Q: What does LDA give for a neutral missing Pd atom (v_Pd) (next to 4 Ga, 2 Mg and 6 Pd) in MgPd₅Ga₂ (I4/mmm, #139) (32-atom host supercell)?
A: The density of electronic states g(E) within roughly 0.4 eV on either side of the Fermi level is 0.291 states/eV per atom.

Task: estimate the r2SCAN+SOC result for the Ba₂PtAuAl₄(010) surface (Amm2, #38) (d_slab = 10.7 Å) (remark: doubtful: it includes the strain energy of another functional's geometry).
Answer: surface energy 1.10 J/m^2

Task: estimate the r2SCAN result for the SrPdAgSi₂(100) surface (I4̄m2, #119) (d_slab = 4.3 Å).
Answer: mean distance to the closest neighbouring atom 2.519 Å, film thickness (nucleus to nucleus) 2.929 Å and shortest nearest-neighbor distance 2.323 Å

Q: What does HISS give for Na₅Co₂S₄Br (I4mm, #107)?
A: The calculated maximum bandgap in the neighbourhood of the Fermi energy is 4.148 eV, the calculated gap between the highest occupied and lowest unoccupied levels is 4.148 eV and the largest atomic spin magnetic moment is 2.482 Bohr magnetons.

Task: estimate the r2SCAN result for a neutral missing Pd atom (v_Pd) (site 5 of 5) in HfPd₁₄Ag (P4/mmm, #123) (32-atom host supercell).
Answer: average nearest-neighbor outward relaxation at the defect site -0.043 Å and largest host-atom relaxation distance 0.075 Å

Q: What does HSE06 give for the CoCu(101̄1) surface (R3̄m, #166) (d_slab = 8.5 Å)?
A: The work function Φ is 4.40 eV.

Task: estimate the MACE-MPA-0 (machine-learned potential) result for InGaNSb (Pmn2₁, #31).
Answer: heat of formation 0.07 eV per atom

Task: estimate the r2SCAN result for AcLaTl2Te3Se (Pm).
Answer: heat of formation -1.42 eV per atom

Q: What does HSE06 give for a substitutional Bi impurity at the Pb site (Bi_Pb) in Ti₆Pb₂O (P3̄m1, #164) (sublattice concentration 1/6)?
A: The substitution energy E_sub is -0.07 eV.

Task: estimate the r2SCAN+D4 result for the Cd₂Zn₂S₃Se(112̄0) surface (R3m, #160) (d_slab = 4.0 Å).
Answer: CBM depth below vacuum 3.53 eV

Task: estimate the r2SCAN result for the La₈AuZn₂(110) surface (C2/m, #12) (d_slab = 10.0 Å).
Answer: work function Φ 2.80 eV

Q: What does PBEsol give for a neutral missing W atom (v_W) in YWO₄ (C2/c, #15) (24-atom host supercell)?
A: The density of electronic states g(E) within roughly 0.4 eV on either side of the Fermi level is 0.495 states/eV per atom.

Task: estimate the MACE-MPA-0 (machine-learned potential) result for A15 Ta₃Pt.
Answer: Hill-averaged shear modulus GH 105.1 GPa, aggregate Young's modulus Y (VRH) 282.9 GPa, C11 493.6 GPa, C12 210.6 GPa, C44 86.06 GPa and Poisson's ratio from the Hill-averaged bulk and shear moduli 0.345

Q: What does r2SCAN give for a substitutional Ta impurity at the Pt site (Ta_Pt) in FePt₂Ni (P4/mmm, #123) (sublattice concentration 1/16)?
A: The density of electronic states g(E) within roughly 0.4 eV on either side of the Fermi level is 0.644 states/eV per atom, the DOS spin polarization near EF is -51.64 %, the total magnetic moment per cell is 37.58 Bohr magnetons and the largest atomic spin magnetic moment is 3.475 Bohr magnetons.

Task: estimate the r2SCAN result for W substituting for Mo (site 1 of 3) in Mo2STe3 (P-6m2) (1 in 12) (remark: doubtful: it includes the strain energy of another functional's geometry).
Answer: substitution energy E_sub 0.24 eV

Q: What does OFR2 give for a neutral missing Cu atom (v_Cu) in ScNi₄Cu (F4̄3m, #216) (24-atom host supercell)?
A: The density of electronic states g(E) within roughly 0.4 eV on either side of the Fermi level is 0.942 states/eV per atom.

Task: estimate the LAK result for CsRb₂Au₃As₂ (R3̄m, #166).
Answer: calculated maximum bandgap in the neighbourhood of the Fermi energy 1.591 eV and calculated gap between the highest occupied and lowest unoccupied levels 1.591 eV

Q: What does HISS give for the Ba₄PdAu(001) surface (C2/c, #15) (d_slab = 6.4 Å)?
A: The calculated band gap is 0.00 eV.

Task: estimate the r2SCAN result for a substitutional S impurity at the Se site (S_Se) (site 1 of 3) in Ag₃PSe₄ (Pmn2₁, #31) (sublattice concentration 1/16).
Answer: a 7.958 Å, lattice constant b 7.301 Å, cell parameter along the c axis 6.667 Å, avg. dopant–NN distance 2.059 Å and lattice volume change on a per-atom basis -0.677 %

Q: What does HISS give for A15 Ta₃Sn?
A: The density of electronic states g(E) within roughly 0.4 eV on either side of the Fermi level is 0.730 states/eV per atom.

Task: estimate the r2SCAN result for a substitutional Ti impurity at the In site (Ti_In) in InAl₃PAs₃ (R3m, #160) (sublattice concentration 1/4).
Answer: a 4.040 Å, cell parameter along the c axis 39.71 Å, mean distance between the dopant and its 4 nearest neighbours 2.454 Å and lattice volume change on a per-atom basis -0.791 %

Task: estimate the HISS+SOC result for the La₃AuS₆(110) surface (P1̄, #2) (d_slab = 7.1 Å).
Answer: calculated minimum direct band gap 2.170 eV

Task: estimate the r2SCAN result for the Sc₂AgGa₂(100) surface (P4/mbm, #127) (d_slab = 6.7 Å).
Answer: work function Φ 3.59 eV

Task: estimate the MS0 result for the TaIrO₄(100) surface (C2/m, #12) (d_slab = 17.8 Å).
Answer: VBM depth below vacuum 6.27 eV